Calculated properties

When interstitial N next to interstitial N in wurtzite AlN (P63mc) (charge +1, spin 1/2, about C1 symmetry, nucleus: Al with 4 N at 1.85 to 1.88 Å, 2.91 Å from the atom with the most spin) is calculated with r²SCAN on HSE06 geometries, the quadrupole coupling eQVzz/h of ²⁷Al is -4.12 MHz and the net spin on the atom (in its Voronoi cell) is 0.010 electrons. We ran HSE06 on Si(Al)–Hf(Al) in theta-Al2O3 (C2/m) (charge +1, spin 1/2, on the Al site with 4 O at a mean 1.77 Å and the Al site with 6 O at a mean 1.93 Å, about Cs symmetry, nucleus: Al with 6 O at 1.84 to 2.01 Å, 4.38 Å from the atom with the most spin) (remark: this charge is never the stable one; the sign means little, as η is near 1) and found that its quadrupole coupling eQVzz/h of ²⁷Al is -4.60 MHz and its field-gradient asymmetry η is 0.98.